Calculated properties

SevenNet-l3i5 (machine-learned potential) gives Sc$_{4}$P$_{3}$Se (Pm$\bar{3}$m) a bulk modulus of 104 GPa.
DFT-PBEsol predicts that CsK$_{2}$TlCl$_{4}$ (P2/m) has a bulk modulus of 18 GPa.
PET-OMat-S (machine-learned potential) predicts that Zr2Nb2CN3 (Cmmm) has a bulk modulus of 251 GPa.
PET-OMAD-S (machine-learned potential) predicts that SrZn$_{2}$GaGe (I4mm) has a bulk modulus of 58 GPa.
PET-MAD-S 1.6 (machine-learned potential) predicts that Na$_{5}$CuO$_{2}$Te (P4/mmm) has a bulk modulus of 34 GPa.
HSEsol gives CoCu$_{4}$Sn (F$\bar{4}$3m) (remark: not the ground state) a bulk modulus of 124 GPa.
DFT-PBEsol predicts that Nb$_{3}$FeRh$_{2}$ (P4/mmm) has a bulk modulus of 233 GPa.
PET-OMat-S (machine-learned potential) predicts that Sr$_{2}$PdAl$_{2}$Ga (P$\bar{6}$m2) has a bulk modulus of 44 GPa.
DFT-PBEsol predicts that NaCuSe (P$\bar{6}$m2) has a bulk modulus of 45 GPa.
MACE-MPA-0 (machine-learned potential) predicts that Y$_{6}$As$_{2}$PSb$_{3}$ (C2/m) has a bulk modulus of 67 GPa.
PET-OMAD-S (machine-learned potential) predicts that Lu$_{3}$Ag$_{2}$Al (P$\bar{3}$m1) has a bulk modulus of 77 GPa.
rVV10 predicts that MgThI$_{6}$ (P$\bar{3}$1m) has a bulk modulus of 13 GPa.